Q: What does r²SCAN give for HgZn2Si3As6 in Fdd2?
A: The bulk modulus B is 74 GPa.

Task: estimate the r²SCAN result for NiIr2Ge6 in P-3m1.
Answer: cell volume per atom 16.6 Å3/atom

Q: What does HSE06 give for ScAl2SiSe4 in P-3m1?
A: The magnetic moment is 0.00 Bohr magnetons per atom.

Q: What does r2SCAN+rVV10 give for Hg11TcTe4S8 in P1?
A: The shear modulus G is 12 GPa and the Young's modulus E is 34 GPa.